Calculated properties

Task: estimate the AMSET in r2SCAN with spin-orbit coupling result for Na₂AuBi in Cmcm, No. 63 (temperature: 600, carriers: electrons, doping: 19).
Answer: n-type Seebeck coefficient S (10¹⁹ cm⁻³, 600 K, AMSET) -265 μV K⁻¹

Task: estimate the HSE06 hybrid DFT result for LiMnSb in F4̄3m, No. 216.
Answer: theoretical min. direct gap 1.47 eV

Task: estimate the r2SCAN meta-GGA result for GaGeP in P3m1, No. 156.
Answer: smallest splitting between the lowest and next conduction bands near the conduction band minimum 0.47 eV, smallest separation ΔE_min to the next band for near-edge hole states 0.00 eV, abs(E_c↑ − E_c↓) 0.00 eV, energy separation between the VBM and the opposite-spin valence band edge 0.00 eV and larger of the average electron and hole effective masses 0.46 m0

Task: estimate the r2SCAN meta-GGA result for hexagonal lanthanum oxysulfide.
Answer: ε(0) 16.1

Q: What does DD-r2SCANH with spin-orbit coupling give for ZnGa₂TiN₄ in I4̄2m, No. 121?
A: The minimum direct energy gap less the fundamental gap with the dielectric-dependent hybrid DD-r²SCANH is 0.46 eV.

Task: estimate the r2SCAN meta-GGA result for ThBeGe in P6̄m2, No. 187.
Answer: volume per atom 19.6 Å³/atom

Q: What does r2SCAN, static, by perturbation theory give for MgTiSb2O6 in R3m?
A: The static powder d_eff is 7.72 pm/V and the static SHG d_max (parallel polarizations) is 9.57 pm/V.

Task: estimate the r2SCAN meta-GGA result for Sc₂TcCu in P4/mmm, No. 123.
Answer: ρ_ph(300 K) along the best-conducting direction (r2SCAN) 10.86 uOhm cm